Simulation summary

We ran DFT (r2SCAN) on Ba4Sr2Lu3Bi3O18 in Cm and found that its electronic dielectric constant is 4.54, its frequency of the lowest Γ-point optical mode is 10 cm⁻¹ and its highest zone-centre phonon wavenumber with the longitudinal-optical (LO) correction is 687 cm⁻¹. When defect chalcopyrite HgGa<sub>2</sub>Te<sub>4</sub> in I-4, No. 82 is calculated with fully quasi-harmonic phonons in HSE06 (with r2SCAN's k-mesh correction), the HSE06 fully quasi-harmonic mean linear CTE at 300 K is 10.7 10⁻⁶/K.